DFT results

C12N2Br2F8 (P21/c, #14)
functional: r2SCAN+rVV10 shifted to the HSE06 gap
refractive index at 589 nm (at 24° from a): 1.48
refractive index at 589 nm (along b): 1.90
refractive index at 589 nm (at 41° from c): 2.79

Sr3V2O8 (strontium orthovanadate) (R-3m, #166)
functional: r2SCAN shifted to the HSE06 gap
refractive index at 589 nm (across c): 1.98
refractive index at 589 nm (along c): 2.01

FeZnGeO4 (P4122, #91)
functional: r2SCAN+U shifted to the HSE06 gap
refractive index at 589 nm (across c): 2.02
refractive index at 589 nm (along c): 2.01

C17H11NdO11 (P-1, #2)
functional: r2SCAN+rVV10 shifted to the HSE06 gap
refractive index at 589 nm (at 46° from b): 1.58
refractive index at 589 nm (at 34° from c): 1.96
refractive index at 589 nm (at 37° from a): 1.97

C7H3O2N2Cl (P-1, #2)
functional: r2SCAN+rVV10 shifted to the HSE06 gap
refractive index at 589 nm (at 35° from c): 1.57
refractive index at 589 nm (at 9° from b): 1.88
refractive index at 589 nm (at 40° from a): 2.19

TlGa3I4 (Cmmm)
functional: r2SCAN+rVV10 shifted to the HSE06 gap
refractive index at 589 nm (along a): 3.15
refractive index at 589 nm (along b): 3.15
refractive index at 589 nm (along c): 3.14

C14H22N2Sn (Cmcm, #63)
functional: r2SCAN+rVV10 shifted to the HSE06 gap
refractive index at 589 nm (along a): 1.72
refractive index at 589 nm (along b): 2.16
refractive index at 589 nm (along c): 1.88

Cd2SiTe4 (I-42m, #121)
functional: r2SCAN+rVV10 shifted to the HSE06 gap
refractive index at 589 nm (across c): 3.08
refractive index at 589 nm (along c): 3.02